Li2YbPuF8 (I-4) / DFT-HSE06 / computed bandgap: 1.36 eV